Computed values

α-cristobalite SiO$_{2}$(101) with a single-silanol surface concentration of 4.9 × 10¹⁴ cm⁻², reaction O-SiI3* + H2O → O-SiI2(OH)* + HI (co-reactant's ligand exchange; following O-H* + SiI4 → O-SiI3* + HI; the grafted Si is bonded to one O of the surface), slab area 1.63 nm² per cell by transition-state theory on RPBE//r²SCAN+rVV10 (remark: r2SCAN+rVV10 missed its lab check on barriers) -> log_10 r for barrier crossing from the gas phase (r in s⁻¹ per unoccupied site, p = 1 Torr, T = 100 °C) -8.4, log_10 r for barrier crossing from the gas phase (r in s⁻¹ per unoccupied site, p = 1 Torr, T = 200 °C) -6.5, log_10 r for barrier crossing from the gas phase (r in s⁻¹ per unoccupied site, p = 1 Torr, T = 300 °C) -5.2, log_10 r for barrier crossing from the gas phase (r in s⁻¹ per unoccupied site, p = 1 Torr, T = 400 °C) -4.3, decadic logarithm of the unimolecular rate constant (s⁻¹) for reaction of the adsorbed complex at 100 °C -2.0, decadic logarithm of the unimolecular rate constant (s⁻¹) for reaction of the adsorbed complex at 200 °C 0.8
(2×1) Ge(100) with one hydrogen atom chemisorbed on each atom of the surface dimers, etch step (*Ge)2(*GeH)GeBr + HCl(g) → (*Ge)2GeBrCl + *GeH2 (HCl breaking the Ge-Ge dimer bond), supercell cross-section 1.28 nm² by transition-state theory on RPBE//r²SCAN+rVV10 (remark: r2SCAN+rVV10 missed its lab check on barriers; a lower path may exist) -> common logarithm of the rate in s⁻¹ per empty site for crossing the barrier from the gas at 1 Torr and 25 °C -25.0, common logarithm of the rate in s⁻¹ per empty site for crossing the barrier from the gas at 1 Torr and 250 °C -12.9, common logarithm of the rate in s⁻¹ per empty site for crossing the barrier from the gas at 1 Torr and 600 °C -6.3
Si(100)-(2×1), with one NH2 and one H on each dimer, and every NH2 on the same side of the row, reaction N-H* + Si2Cl6 → N-Si(SiCl3)Cl2* + HCl (first ligand exchange; SiCl3 = trichlorosilyl), 1.18 nm² cell by transition-state theory on r²SCAN+rVV10 (remark: this method missed its lab check on barriers) -> log_10 r for barrier crossing from the gas phase (r in s⁻¹ per unoccupied site, p = 1 Torr, T = 100 °C) 2.3, log_10 r for barrier crossing from the gas phase (r in s⁻¹ per unoccupied site, p = 1 Torr, T = 200 °C) 1.6, log_10 r for barrier crossing from the gas phase (r in s⁻¹ per unoccupied site, p = 1 Torr, T = 300 °C) 1.1, log_10 r for barrier crossing from the gas phase (r in s⁻¹ per unoccupied site, p = 1 Torr, T = 400 °C) 0.9
a-Si$_{3}$N$_{4}$ surface at coverages of 4.3 nm⁻² for NH$_{2}$ and 4.3 nm⁻² for NH, etch step (*N)2SiF2 + HF(g) → (*N)SiF3 + *NH (HF breaking the Si-N back bond; once the site has reacted with 1 HF), fourfold-coordinated Si, initially 1.59/1.60 Å from its F neighbors and 1.72/1.73 Å from its N neighbors, 1.72 Å bond dissociates, 1.16 nm² simulation cell by transition-state theory on rev-vdW-DF2//r²SCAN+rVV10 (remark: r2SCAN+rVV10 missed its lab check on barriers; its edge-sharing tetrahedra may be unusually reactive; one patch of a glass that a learned potential made; one site of one small amorphous model; the surface is metastable, as it has a lower form) -> common logarithm of the rate in s⁻¹ per empty site for crossing the barrier from the gas at 1 Torr and 250 °C -2.8, common logarithm of the rate in s⁻¹ per empty site for crossing the barrier from the gas at 1 Torr and 600 °C -0.6, decadic logarithm of the barrier-crossing rate constant in s⁻¹ from the adsorbed state at 25 °C -8.9, decadic logarithm of the barrier-crossing rate constant in s⁻¹ from the adsorbed state at 250 °C 0.3, decadic logarithm of the barrier-crossing rate constant in s⁻¹ from the adsorbed state at 600 °C 5.2